First-principles data

With HSE06, we obtain for the neutral point defect Si$_{Ni}$ (4-fold site) in Ni$_2$LaSi$_2$ (P4/nmm, #129) (relative to the pure elements, supercell of 30 atoms) (remark: doubtful: it includes the strain energy of another functional's geometry) a formation energy E$_f$ of -0.16 eV.
Calculations on the neutral point defect In$_{Au}$ (site 1 of 5) in In$_3$CuAu$_{12}$ (P4/mmm, #123) (relative to the pure elements, supercell of 32 atoms) with r²SCAN+SOC (remark: doubtful: it includes the strain energy of another functional's geometry) yield a formation energy E$_f$ of -0.32 eV.
Calculations on a neutral Br vacancy (next to 3 Fe) in MnFeBr4 (R-3m) (24-atom cell, from the pure elements) with r²SCAN+rVV10 (remark: doubtful: the cell, or its vacuum, may be too small for this result) yield a formation energy E$_f$ of 2.28 eV.
With LDA, we obtain for a neutral Te vacancy (site 7 of 7) in CdHg6Te7 (Cm) (42-atom cell, from the pure elements) (remark: doubtful: it includes the strain energy of another functional's geometry) a formation energy E$_f$ of 2.12 eV.
With HSE06, we obtain for the neutral point defect F$_{i}$ in AlTi$_2$BaO$_6$ (Cm, #8) (relative to the pure elements, supercell of 30 atoms) (remark: doubtful: it includes the strain energy of another functional's geometry) a formation energy E$_f$ of -1.20 eV.
With r²SCAN, we obtain for the neutral point defect V$_{Sn}$ in Sn$_2$Sr$_6$O (P2$_1$/c, #14) (relative to the pure elements, supercell of 36 atoms) (remark: doubtful) a formation energy E$_f$ of 3.82 eV.
Calculations on a neutral Te-on-Ti antisite (7-fold site) in Ti3VTe6 (R-3) (30-atom cell, from the pure elements) with r²SCAN yield a formation energy E$_f$ of 3.92 eV.
With r²SCAN, we obtain for a neutral Se vacancy (site 6 of 7) in GeGa4Se7 (Pc) (48-atom cell, from the pure elements) a formation energy E$_f$ of 2.04 eV.
With r²SCAN, we obtain for the neutral point defect Se$_{i}$ in Zn$_5$S$_2$SeTe$_2$ (I$\bar{4}$m2, #119) (relative to the pure elements, supercell of 30 atoms) a formation energy E$_f$ of 1.71 eV.
With PET-OMat-S (machine-learned potential), we obtain for the neutral point defect V$_{In}$ in In$_2$AuBaGe (I4mm, #107) (relative to the pure elements, supercell of 25 atoms) a formation energy E$_f$ of 0.91 eV.
Calculations on the neutral point defect V$_{Ba}$ in AgBa$_6$N (R$\bar{3}$, #148) (relative to the pure elements, supercell of 32 atoms) with HSE06 (remark: doubtful: it includes the strain energy of another functional's geometry) yield a formation energy E$_f$ of 0.22 eV.
Calculations on the neutral point defect H$_{i}$ in Zn$_3$HgCd$_2$Se$_6$ (P3m1, #156) (relative to the pure elements, supercell of 36 atoms) with HSE06 (remark: doubtful: it includes the strain energy of another functional's geometry) yield a formation energy E$_f$ of 2.33 eV.
With PBEsol, we obtain for the neutral point defect V$_{Ga}$ (site 1 of 6) in ordered GaAs$_{0.25}$Sb$_{0.75}$ (Cm, #8) (relative to the pure elements, supercell of 32 atoms) a formation energy E$_f$ of 2.04 eV.
Calculations on a neutral Ac vacancy in AcAuAsH (P3m1) (32-atom cell, from the pure elements) with PBEsol yield a formation energy E$_f$ of 5.06 eV.
With MACE-MPA-0 (machine-learned potential), we obtain for the neutral point defect V$_{Ba}$ in LaBaTe$_2$ (P6$_3$/mmc, #194) (relative to the pure elements, supercell of 32 atoms) a formation energy E$_f$ of 1.64 eV.
With HSE06, we obtain for the neutral point defect S$_{Pb}$ in Sn$_2$Pb$_2$S$_3$Te (P$\bar{1}$, #2) (relative to the pure elements, supercell of 32 atoms) (remark: doubtful: it includes the strain energy of another functional's geometry) a formation energy E$_f$ of 1.74 eV.